DFT results

zincite (zinc oxide), iridium dopant on a zinc site, spin magnetic moments of 1 and 2 μB in charge states +2 and +1, respectively | DFT (r2SCAN) (remark: from an extrapolated curve; such barriers missed their lab check, and real ones can be far lower) | classical capture barrier from the configuration-coordinate curves (electron capture at charge +2): 0.04 eV | Marcus capture barrier (electron capture at charge +2): 0.04 eV | Marcus capture barrier (hole capture at charge +1): 0.01 eV
baddeleyite (zirconia), platinum dopant on a zirconium site, spin magnetic moments of 0 and 1 μB in charge states -2 and -3, respectively | hybrid DFT (HSE06) (remark: one charge is never the lowest (negative U); the host also self-traps holes; from an extrapolated curve; such barriers missed their lab check, and real ones can be far lower) | classical capture barrier from the configuration-coordinate curves (hole capture at charge -3): 2.49 eV | Marcus capture barrier (hole capture at charge -3): 2.36 eV
4H-silicon carbide [P6₃mc], phosphorus-vacancy pair (P_Si–V_Si), hk configuration on Si sites, total magnetic moment 2 μ_B for q = -1 and 1 μ_B for q = -2 | DFT (r2SCAN) (remark: the carrier moves to other atoms on the way, and a lower barrier may exist; such barriers missed their lab check, and real ones can be far lower) | classical capture barrier from the configuration-coordinate curves (electron capture at charge -1): 0.26 eV | Marcus capture barrier (electron capture at charge -1): 0.12 eV
monoclinic hafnium oxide [P2₁/c], yttrium-vacancy pair (Y_Hf–V_O), O sublattice position coordinated by 3 Hf atoms, mean separation 2.08 Å, total spin magnetization 1 μB (charge state 0), 0 μB (charge state -1) | HISS (remark: such barriers missed their lab check, and real ones can be far lower) | classical capture barrier from the configuration-coordinate curves (electron capture at charge 0): 0.05 eV | Marcus capture barrier (electron capture at charge 0): 0.04 eV
rutile titanium dioxide, aluminum dopant on a titanium site, spin magnetic moments of 2 and 1 μB in charge states +1 and 0, respectively | hybrid DFT (HSE06) (remark: the carrier changes its orbital on the way; depends on the cell's size; from an extrapolated curve; such barriers missed their lab check, and real ones can be far lower) | classical capture barrier from the configuration-coordinate curves (electron capture at charge +1): 0.59 eV | Marcus capture barrier (electron capture at charge +1): 0.61 eV
ZB indium phosphide, platinum dopant on an indium site, spin magnetic moments of 2 and 3 μB in charge states +1 and 0, respectively | HISS (remark: the spin is unsure; such barriers missed their lab check, and real ones can be far lower) | classical capture barrier from the configuration-coordinate curves (electron capture at charge +1): 1.77 eV | Marcus capture barrier (electron capture at charge +1): 2.35 eV | Marcus capture barrier (hole capture at charge 0): 0.03 eV
low quartz (silica), phosphorus-oxygen pair (P_Si–Oᵢ), net magnetization 0 μB (q = +1), 1 μB (q = 0), metastable geometry for q = 0 | DD-r2SCAN (remark: a lower electronic state was found; one vibration describes it poorly; from an extrapolated curve; such barriers missed their lab check, and real ones can be far lower) | classical capture barrier from the configuration-coordinate curves (electron capture at charge +1): 0.02 eV
β-gallium oxide [C2/m], bismuth dopant on a gallium site, Ga sublattice position coordinated by 6 O atoms, mean separation 2.00 Å, total spin magnetization 1 μB (charge state +1), 0 μB (charge state 0) | hybrid DFT (HSE06) (remark: from an extrapolated curve; such barriers missed their lab check, and real ones can be far lower) | classical capture barrier from the configuration-coordinate curves (electron capture at charge +1): 0.32 eV